Computed values

crystal  symmetry  system  theory  remark  result
diamond cubic Si  Fd-3m  Al on Si's site next to In on Si's site, net spin 0 μB at charge 0 and 1 μB at charge -1  r²SCAN  such energies were too low in their lab check  vertical emission energy for recombination of a conduction band electron with the defect in charge state 0 0.21 eV; Franck-Condon photoionization energy for electron release from charge -1 0.51 eV; vertical transition energy for radiative hole capture, initial charge state -1 0.26 eV; Franck-Condon photoionization energy for hole release from charge 0 0.56 eV
α-Al₂O₃  -  C atom occupying an Al lattice site, net spin 2 μB at charge +3 and 1 μB at charge +2  DD-r2SCAN  such values missed their lab check  vertical emission energy for recombination of a conduction band electron with the defect in charge state +3 7.21 eV; Franck-Condon photoionization energy for hole release from charge +3 2.94 eV
cassiterite (O₂Sn)  -  vanadium atom occupying a Sn lattice site, net spin 0 μB at charge +1 and 1 μB at charge 0  HISS  such values missed their lab check  vertical emission energy for recombination of a conduction band electron with the defect in charge state +1 1.44 eV; Franck-Condon photoionization energy for electron release from charge 0 3.87 eV; vertical transition energy for radiative hole capture, initial charge state 0 0.18 eV; Franck-Condon photoionization energy for hole release from charge +1 2.61 eV
wurtzite AlN  P63mc  Sr on Al's site, net spin 3 μB at charge +2 and 2 μB at charge +1, in a metastable form at charge +1  HSE  the spin is unsure; such energies were too low in their lab check  vertical emission energy for recombination of a conduction band electron with the defect in charge state +2 4.73 eV; Franck-Condon photoionization energy for hole release from charge +2 0.86 eV
ZB AsGa  -  Ga vacancy neighboring an O atom occupying an As lattice site, net spin 2 μB at charge 0 and 1 μB at charge -1  HSE  such energies were too low in their lab check  vertical emission energy for recombination of a conduction band electron with the defect in charge state 0 0.92 eV; Franck-Condon photoionization energy for hole release from charge 0 0.43 eV
monoclinic O₂Zr  -  Nb atom occupying a Zr lattice site, net spin 1 μB at charge 0 and 2 μB at charge -1  DD-r2SCAN  such values missed their lab check  vertical emission energy for recombination of a conduction band electron with the defect in charge state 0 0.35 eV; Franck-Condon photoionization energy for electron release from charge -1 2.18 eV
4H-CSi  -  C interstitial neighboring a S atom occupying a C lattice site, on the hexagonal site of C, net spin 1 μB at charge +1 and 0 μB at charge 0, in a metastable form at charge 0  r²SCAN  such energies were too low in their lab check  vertical emission energy for recombination of a conduction band electron with the defect in charge state +1 0.86 eV; Franck-Condon photoionization energy for electron release from charge 0 1.87 eV; vertical transition energy for radiative hole capture, initial charge state 0 0.74 eV; Franck-Condon photoionization energy for hole release from charge +1 1.75 eV
2H-S₂W  -  S vacancy, net spin 0 μB at charge 0 and 1 μB at charge -1  DD-r2SCAN  such values missed their lab check  vertical emission energy for recombination of a conduction band electron with the defect in charge state 0 0.35 eV; Franck-Condon photoionization energy for electron release from charge -1 0.55 eV; vertical transition energy for radiative hole capture, initial charge state -1 0.96 eV; Franck-Condon photoionization energy for hole release from charge 0 1.16 eV